| crystal | case | functional | remark | initial-state O 1s core-level shift (CLS) from the mean O binding energy in the defect-free film [eV] | initial-state O 1s core-level binding energy shift relative to the same atom in the defect-free structure [eV] |
|---|---|---|---|---|---|
| InGaZnO4 (amorphous, quench rate = 3 K/ps) | O atom (neighbours Ga at 1.84 Å (which has 4 O), In at 2.10 Å (6 O), In at 2.12 Å (5 O); 2.5 Å from the defect) at interstitial H (charge -1; as H on metal; nearest metals Zn at 1.8 Å, In at 2.0 Å, In at 2.4 Å, Ga at 2.7 Å and Ga at 2.7 Å) | r²SCAN | not checked against measurements; a learned potential made the glass; usually not the lowest form at this charge; without the cell's charged background, about 0.2 eV higher per unit of positive charge; with the core hole its sign may differ | -0.27 | -0.48 |